the a-HfO₂/Pt₃Ta interface was studied in r2SCAN with HSE06 band edges (remark: a learned potential made the glass; doubtful), where its φBp equals 3.34 eV.
the a-Al₂O₃/Hf₃Zr interface was studied in r2SCAN with HSE06 band edges (remark: a learned potential made the glass; doubtful), where its φBp equals 4.77 eV.
a film of tetragonal TaMoN(001) on rhombohedral Bi₂Se₃(0001) was studied in r2SCAN+rVV10 with HSE06 band edges (remark: this method failed a lab check: a barrier's change between two metals on one substrate), where its φBp equals 1.40 eV.
LuTi on amorphous ZrO2 was studied in r2SCAN with HSE06 band edges (remark: a learned potential made the glass; doubtful), where its φBp equals 4.36 eV.
GaN with an a-Nb₀.₆Si₀.₄O₂.₃ overlayer was studied in r2SCAN with hybrid band edges (remark: a learned potential made the glass), where its valence band offset (barrier for holes from GaN into Nb₀.₆Si₀.₄O₂.₃) equals 1.91 eV.
Within r2SCAN with hybrid band edges, amorphous CaHfO3 on GaN (remark: a learned potential made the glass) is found to have a valence band offset (barrier for holes from GaN into CaHfO₃) of 1.15 eV.
the a-HfO₂/BiSr interface was studied in r2SCAN with HSE06 band edges (remark: a learned potential made the glass; doubtful), where its φBp equals 4.30 eV.
the a-HfO₂/In₃Hf interface was studied in r2SCAN with HSE06 band edges (remark: a learned potential made the glass; doubtful), where its φBp equals 3.99 eV.
the a-HfO₂/BiTi interface was studied in r2SCAN with HSE06 band edges (remark: a learned potential made the glass; doubtful), where its φBp equals 4.16 eV.
Within r2SCAN with HSE06 band edges, the a-Al₂O₃/Rh₃Sr interface (remark: a learned potential made the glass; doubtful) is found to have a φBp of 4.83 eV.
the a-ZrO₂/Tc₃Ti interface was studied in r2SCAN with HSE06 band edges (remark: a learned potential made the glass; doubtful), where its φBp equals 3.83 eV.
the a-Al₂O₃/Hf₃Al interface was studied in r2SCAN with HSE06 band edges (remark: a learned potential made the glass; doubtful), where its φBp equals 4.72 eV.
Within r2SCAN+rVV10 with HSE06 band edges, a film of orthorhombic TiGe₂(001) on rhombohedral Bi₂Se₃(0001) (remark: this method failed a lab check: a barrier's change between two metals on one substrate) is found to have a φBp of 1.24 eV.
the a-HfO₂/Ir₃Sc interface was studied in r2SCAN with HSE06 band edges (remark: a learned potential made the glass; doubtful), where its φBp equals 3.73 eV.
Within r2SCAN with HSE06 band edges, AuPt on amorphous Al2O3 (remark: a learned potential made the glass; doubtful) is found to have a φBp of 3.21 eV.
the a-HfO₂/MgNi interface was studied in r2SCAN with HSE06 band edges (remark: a learned potential made the glass; doubtful), where its φBp equals 4.45 eV.
Within r2SCAN+rVV10 with HSE06 band edges, P63/mmc Re(0001) on P3121 GeO2(10-10), fit 2 (remark: this method failed a lab check: a barrier's change between two metals on one substrate) is found to have a φBp of 4.14 eV.
Within r2SCAN with hybrid band edges, GaN with an a-Al₀.₅Sr₀.₅O₀.₉₁N₀.₂₃ overlayer (remark: a learned potential made the glass) is found to have a valence band offset (barrier for holes from GaN into Al₀.₅Sr₀.₅O₀.₉₁N₀.₂₃) of -0.489 eV.
monolayer Bi2Se3 on TiS2 was studied in r2SCAN+rVV10 with HSE06 band edges (remark: this method failed a lab check: a barrier's change between two contacts, against spectra), where its φBp equals 0.547 eV.
the Ti(0001)–1L PbI₂ interface was studied in r2SCAN+rVV10 with HSE06 band edges (remark: the sheet didn't stay whole; this method failed a lab check: a barrier's change between two contacts, against spectra), where its φBp equals 1.47 eV.
the a-HfSiO₄/TlW interface was studied in r2SCAN with HSE06 band edges (remark: a learned potential made the glass; doubtful), where its φBp equals 4.71 eV.
Within r2SCAN with HSE06 band edges, the a-SiO₂/CoLa interface (remark: a learned potential made the glass; doubtful) is found to have a φBp of 6.33 eV.
the a-SiO₂/Zn₃V interface was studied in r2SCAN with HSE06 band edges (remark: a learned potential made the glass; doubtful), where its φBp equals 5.21 eV.
Within r2SCAN with hybrid band edges, GaN with an a-Al₀.₉Hf₀.₁O₁.₁₃N₀.₂₈ overlayer (remark: a learned potential made the glass) is found to have a valence band offset (barrier for holes from GaN into Al₀.₉Hf₀.₁O₁.₁₃N₀.₂₈) of 0.602 eV.
Pm-3m HfIr3(100) on Fm-3m PbSe(100) was studied in r2SCAN+rVV10 with HSE06 band edges (remark: this method failed a lab check: a barrier's change between two metals on one substrate), where its φBp equals 0.347 eV.
4H-SiC with an a-Ga₀.₇Si₀.₃O₁.₆₅ overlayer was studied in r2SCAN with hybrid band edges (remark: a learned potential made the glass), where its valence band offset (barrier for holes from 4H-SiC into Ga₀.₇Si₀.₃O₁.₆₅) equals 2.94 eV.
Within r2SCAN with HSE06 band edges, the a-Al₂O₃/Cd₃W interface (remark: a learned potential made the glass; doubtful) is found to have a φBp of 4.55 eV.
Within r2SCAN with HSE06 band edges, Ga on amorphous HfO2 (remark: a learned potential made the glass; doubtful) is found to have a φBp of 3.98 eV.
a film of tetragonal TiAl(101) on rhombohedral Sb₂TeSe₂(0001) was studied in r2SCAN+rVV10 with HSE06 band edges (remark: this method failed a lab check: a barrier's change between two metals on one substrate), where its φBp equals 0.828 eV.
Within r2SCAN with HSE06 band edges, the a-HfO₂/IrSi interface (remark: a learned potential made the glass; doubtful) is found to have a φBp of 3.81 eV.
Within r2SCAN with HSE06 band edges, the a-Al₂O₃/RuZr interface (remark: a learned potential made the glass; doubtful) is found to have a φBp of 4.70 eV.
Within r2SCAN with HSE06 band edges, the a-Al₂O₃/Be₃Ru interface (remark: a learned potential made the glass; doubtful) is found to have a φBp of 4.52 eV.